First-principles data

bare Cu(100) surface, tricarbonyl(trimethylenemethane)ruthenium adsorbed on a full inhibitor layer of butanethiol (bound by BuSH → C4H9S* + ½ H2; 5.9 per nm²), less one molecule per cell,, 1.01 nm² surface unit cell, gas-phase pressure of 10 Pa by transition-state theory on r2SCAN+rVV10 (remark: not checked against measurements; the reference layer relaxed to a lower form; with estimated vibrations) → log10(equilibrium coverage) of the molecularly adsorbed species at 250 °C, as a fraction of sites and with reactions neglected -10.3
a-HfO$_{2}$ with an OH site density of 6.7 sites/nm², ZrCl4 adsorbed on a full inhibitor layer of aniline (bound by aniline + OH* → C6H6N* + H2O; 4.2 per nm²), less one molecule per cell,, 1.19 nm² surface unit cell by transition-state theory on HSE06-D3(BJ)//r2SCAN+rVV10 (remark: not checked against measurements; one patch of a glass that a learned potential made; with estimated vibrations) → Arrhenius activation energy E$_{a}$,des for desorption of the intact molecule, T = 250 °C 1.93 eV, lg(k$_{des}$/s⁻¹), molecular desorption, T = 150 °C -4.8, lg(k$_{des}$/s⁻¹), molecular desorption, T = 250 °C -0.4, lg(k$_{des}$/s⁻¹), molecular desorption, T = 350 °C 2.5
bare Ru(0001), reaction Ru(EtCp)2 → C14H17Ru* + H* (by C-H scission; Ru(EtCp)2 = bis(ethylcyclopentadienyl)ruthenium) at a full inhibitor layer of 1-octanethiol (bound by OctSH → C8H17S* + ½ H2; 5.7 per nm²), 1.57 nm² cell, gas at 10 Pa by transition-state theory on rev-vdW-DF2//r2SCAN+rVV10 (remark: not checked against measurements; from a constrained structure, not a true saddle; the inhibitors move aside, over an unknown barrier; with estimated vibrations) → log10(k/s⁻¹) from the adsorbed state at 250 °C -69.8
TiN(111) with a full monolayer of O at the next-layer N lattice sites and 1/3 ML H bonded to O, reaction O-H* + Ru(PhEt)(Et-chd) → O-Ru(PhEt)(Et-chd·H)* (Ru(PhEt)(Et-chd) = (1-ethyl-1,4-cyclohexadiene)(ethylbenzene)ruthenium), 0.93 nm² surface unit cell by r2SCAN+rVV10 → Bader charge of the reacting O atom at the transition state -1.24 e, Bader charge of the reacting H atom at the transition state 0.06 e, Bader charge of the reacting Ru atom at the transition state 0.62 e, Bader charge of the reacting C atom at the transition state -0.10 e